Calculated properties

According to HISS, an O vacancy with 2 N in place of 2 O beside it near the interface of amorphous Al2O3 on bixbyite In2O3(001) (0.0 Å into the bixbyite In2O3 from interface 1) (remark: one site in one model; shallow levels aren't counted; involves a charge at which two N have bonded as N2 or its anion; includes a wider rearrangement of the stack; a charge that is stable in HSE06 wasn't tried in r2SCAN) has a stable charge state with the Fermi level at the valence band maximum of bixbyite In2O3 of 6 e.